DFT results

| Formula | Theory | Net Bader charge on the adsorbate [e] | Work function change on adsorption (one adsorbate per 0.9 nm²) [eV] | Highest harmonic wavenumber of the adsorbate [cm-1] |
|---|---|---|---|---|
| adsorbed SiCH3 on Cu(111) | rev-vdW-DF2 | 0.38 | -0.61 | 3028 |